First-principles data

compound & symmetry & system & method & remark & result \\
\hline
Y$_4$InSnC$_2$ & P-6m2, No. 187 & neutral tin interstitial (Sn$_{\mathrm{i}}$), relative to the pure elements, supercell of 32 atoms & PBEsol & doubtful: a reported test of magnetic order or of stability may not show what is said of it & ΔE$_f$ -1.08 eV \\
MgPb$_2$S$_2$Se & P-3m1, No. 164 & neutral selenium-on-lead antisite defect (Se$_{\mathrm{Pb}}$), relative to the pure elements, supercell of 24 atoms & r²SCAN+rVV10 & - & ΔE$_f$ 2.42 eV \\
Ca$_2$MgHg$_3$O$_6$ & C2/m, No. 12 & - & HSE06 & doubtful & average electron effective mass 0.64 m0 \\
(001)-oriented Ta$_2$Ru surface & I4/mmm, No. 139 & 14.5 Å slab & vdW-DF2 & - & WF 4.53 eV \\
Sn$_2$GeSi$_3$N$_8$ & C2/m, No. 12 & aluminum replacing silicon (Al$_{\mathrm{Si}}$) (6-fold site), site fraction 1/6 & PBEsol & doubtful: the moment doesn't fit the electron count, so bands are partly filled on this k-mesh & net spin magnetic moment per cell 0.636 Bohr magnetons; largest on-site spin moment 0.089 Bohr magnetons \\
HfTa$_3$C$_3$ & R3m, No. 160 & niobium replacing tantalum (Nb$_{\mathrm{Ta}}$) (site 3 of 3), site fraction 1/12 & BEEF-vdW & - & DOS near E$_F$ (about ±0.4 eV) 0.418 states/eV per atom \\
(010)-oriented Pd$_3$Ag$_2$Sn surface & Cmmm, No. 65 & 18.4 Å slab & r2SCAN & - & E$_{surf}$ 1.24 J/m2 \\
MgRh$_4$Zn$_3$ & R-3m, No. 166 & - & PET-MAD-S 1.6 (machine-learned potential) & - & V/N 13.6 Å³/atom \\